Computed values

SrGe2I6, neutral Ge-on-I antisite (next to 1 Ge and 2 Sr) in a sheet, 27-atom cell by GGA-PBEsol → ionization energy 5.16 eV
PuOCl(100) slab (space group P4/nmm, #129), film 3.9 angstroms in thickness by r2SCAN meta-GGA → ionization energy 3.87 eV
CsPb2Cl5 (space group Immm), (100) surface, 6.5 Å film by HLE16 → ionization energy 7.65 eV
Cs2NiH4(100) slab (space group I4/mmm, #139), film 9.1 angstroms in thickness by DFT-LDA → ionization energy 2.88 eV
BeZn2SeTe2(11-20) slab (space group P3m1, #156), film 6.1 angstroms in thickness by GGA-PBEsol → ionization energy 5.50 eV
ordered In0.5Al0.5P0.5Sb0.5(010) slab (space group Cc, #9), film 17.0 angstroms in thickness by GGA-PBEsol → ionization energy 4.97 eV
AlBiS2(11-20) slab (space group R-3m, #166), film 7.0 angstroms in thickness by HISS → ionization energy 5.00 eV
Sr2SbBr(11-20) slab (space group R-3m, #166), film 11.9 angstroms in thickness by HSE06 hybrid DFT → ionization energy 3.95 eV
ordered Sn0.8Ge0.2Te(11-20) slab (space group R-3m, #166), film 6.6 angstroms in thickness by DFT-LDA (remark: doubtful: the cells may differ in a second way, such as a distortion that only some of them made, so their differences needn't come from the stated change) → ionization energy 4.67 eV
CdZnS2 (space group Pmn21), (100) surface, 3.9 Å film by GGA-PBEsol → ionization energy 6.20 eV
ordered In0.8Ga0.2P(100) slab (space group I-4m2, #119), film 8.2 angstroms in thickness by r2SCAN meta-GGA → ionization energy 5.42 eV
Ba2OsH6(111) slab (space group Fm-3m, #225), film 13.8 angstroms in thickness by N12-SX → ionization energy 3.02 eV
SrCaNI(11-20) slab (space group R-3m, #166), film 5.8 angstroms in thickness by PBEsol+D3(BJ) → ionization energy 2.54 eV
K2VCl3F(010) slab (space group Immm, #71), film 4.9 angstroms in thickness by HSE06 hybrid DFT (remark: not the ground state) → ionization energy 4.57 eV
ordered Ga0.5In0.5As(110) slab (space group Pmc21, #26), film 7.2 angstroms in thickness by HSE06 hybrid DFT → ionization energy 5.37 eV
cubic BAs(110) slab, film 16.9 angstroms in thickness by GGA-PBEsol → ionization energy 5.08 eV